- C4 Hf1 Si4 Sn1 (space group Cm, No. 8), +1.5% isotropic strain within the (001) plane: DFT (r2SCAN) distance from silicon to the furthest atom in its first coordination sphere 1.951 Å, strain along the (001) plane normal -1.008 %
- Ag4 Cd2 Ge1 S8 Si1 (space group Pm, No. 6), -1% isotropic strain within the (001) plane: hybrid DFT (HSE06) distance from silicon to the furthest atom in its first coordination sphere 2.139 Å, strain along the (001) plane normal 1.130 %
- orthorhombic tridymite (SiO2) (space group C222_1, No. 20), uniaxially strained by +2% along [100]: DFT (PBEsol) distance from silicon to the furthest atom in its first coordination sphere 1.621 Å, average lateral strain 0.366 %
- SnSi4C (space group Imm2), -1.2% biaxial strain in the (001) plane: DFT (r2SCAN) distance from silicon to the furthest atom in its first coordination sphere 2.520 Å, strain along the (001) plane normal 1.061 %
- Ge1 Pd1 Si1 Y1 (space group Cmcm, No. 63), +1.5% isotropic strain within the (010) plane: DFT (r2SCAN) distance from silicon to the furthest atom in its first coordination sphere 2.429 Å, strain along the (010) plane normal -1.751 %
- Cu2CrSiSe4 (space group Pmn21), +3.6% biaxial strain in the (100) plane: DFT (r2SCAN) distance from silicon to the furthest atom in its first coordination sphere 2.333 Å, strain along the (100) plane normal -4.088 %
- C1 Si7 (space group Pm, No. 6), +3% isotropic strain within the (100) plane: DFT (r2SCAN) distance from silicon to the furthest atom in its first coordination sphere 2.511 Å, strain along the (100) plane normal -0.735 %
- C1 Re2 Si2 Y2 (space group C2/m, No. 12), at a pressure of 3 GPa: DFT (r2SCAN) distance from silicon to the furthest atom in its first coordination sphere 2.516 Å, ΔV/V0 -1.936 %
- Ag2 S3 Si1 (space group P2_1/c, No. 14), uniaxially strained by +3% along [010]: DFT (r2SCAN) distance from silicon to the furthest atom in its first coordination sphere 2.183 Å, average lateral strain -1.129 %
- Si6 V1 W2 (space group Immm, No. 71), at a pressure of 12 GPa: DFT (r2SCAN) distance from silicon to the furthest atom in its first coordination sphere 2.627 Å, ΔV/V0 -4.852 %
- Co1 Rh1 Sc1 Si2 (space group C2, No. 5), uniaxially strained by -0.5% along [100]: DFT (r2SCAN) distance from silicon to the furthest atom in its first coordination sphere 2.376 Å, average lateral strain 0.110 %
- Sn2Si4GeC (space group Pm), at 6 GPa: DFT (r2SCAN) distance from silicon to the furthest atom in its first coordination sphere 2.573 Å, ΔV/V0 -6.139 %
- Hf1 Si4 Ti3 (space group Pmmm, No. 47), uniaxially strained by -2% along [100]: DFT (r2SCAN) distance from silicon to the furthest atom in its first coordination sphere 2.943 Å, average lateral strain 0.727 %
- Cr1 Si1 (space group P2_1/c, No. 14), uniaxially strained by -3% along [100]: DFT (r2SCAN) distance from silicon to the furthest atom in its first coordination sphere 2.908 Å, average lateral strain 0.919 %
- Hf3SiO (space group Cmcm), at 6 GPa: DFT (r2SCAN) distance from silicon to the furthest atom in its first coordination sphere 2.763 Å, ΔV/V0 -3.140 %
- Ag2 Se1 Si1 Te2 (space group Cmc2_1, No. 36), +0.8% isotropic strain within the (100) plane: DFT (r2SCAN) distance from silicon to the furthest atom in its first coordination sphere 2.476 Å, strain along the (100) plane normal -0.951 %
- Co2 Pu1 Si2 (space group Fmmm, No. 69), uniaxially strained by +1.5% along [100]: DFT (PBEsol) distance from silicon to the furthest atom in its first coordination sphere 2.466 Å, average lateral strain -0.314 %
- Al4 O8 Si1 (space group C2/m, No. 12), -2.4% isotropic strain within the (001) plane: hybrid DFT (HSE06) distance from silicon to the furthest atom in its first coordination sphere 1.826 Å, strain along the (001) plane normal 1.517 %
- Zr2TiCo2Si3 (space group Cmc21), +2% biaxial strain in the (001) plane: DFT (r2SCAN) distance from silicon to the furthest atom in its first coordination sphere 3.047 Å, strain along the (001) plane normal -1.131 %
- C6 Ge2 Si5 Sn3 (space group P3m1, No. 156): r2SCAN+rVV10 (remark: doubtful: a label or description may not fit the structure that was computed) distance from silicon to the furthest atom in its first coordination sphere 1.999 Å
- Ge3 Si8 Sn9 (space group C2, No. 5), uniaxially strained by +2% along [001]: DFT (r2SCAN) distance from silicon to the furthest atom in its first coordination sphere 2.624 Å, average lateral strain -0.555 %
- orthorhombic MnCoSi, uniaxially strained by +2% along [010]: DFT (r2SCAN) distance from silicon to the furthest atom in its first coordination sphere 2.583 Å, average lateral strain -0.592 %
- Ca3SiO (space group Imma), -4.5% biaxial strain in the (010) plane: DFT (r2SCAN) distance from silicon to the furthest atom in its first coordination sphere 3.431 Å, strain along the (010) plane normal 2.079 %
- Ge7 Si1 (space group Cm, No. 8), uniaxially strained by +0.75% along [100]: DFT (r2SCAN) distance from silicon to the furthest atom in its first coordination sphere 2.420 Å, average lateral strain -0.119 %
- In2Si2O7 (space group C2/m), +0.8% uniaxial strain along [001]: hybrid DFT (HSE06) distance from silicon to the furthest atom in its first coordination sphere 1.635 Å, average lateral strain -0.270 %